formula; symmetry; functional; highest principal refractive index n_max (λ → ∞); effective single-oscillator energy [eV]
Ba2ZnSb2; No. 72; r2SCAN with the gap of HSE06, with independent particles; 3.32; 2.8
LiScGeO4; No. 62; r2SCAN with the gap of HSE06, with independent particles; 1.82; 10.6
BiScTe3; No. 160; r2SCAN with the gap of HSE06, with independent particles; 3.85; 2.8